First-principles data

1. a-InGaZnO4 (low density, 5.53 g/cc), In atom (neighbours O at 2.02, 2.11, 2.12, 2.13 and 2.21 Å; nearest metal Ga at 3.01 Å; 2.69 Å from the defect) at interstitial H (charge 0; as H on metal; nearest metals In at 2.1 Å, In at 2.7 Å, In at 2.8 Å, Zn at 3.0 Å and In at 3.4 Å): LAK on r2SCAN geometries (remark: a learned potential made the glass; the isotropic part lacks core polarization; this form is never the stable one in HSE06) A_iso(¹¹⁵In) -118 MHz, ¹¹⁵In A-tensor principal value (smallest by absolute value) -114 MHz, ¹¹⁵In A-tensor principal value (middle by absolute value) -116 MHz, largest-magnitude eigenvalue of the In-115 hyperfine matrix -125 MHz